Computed values

[r2SCAN] Pd3Ag4 (Immm): magnetization M = 0.00 μB/atom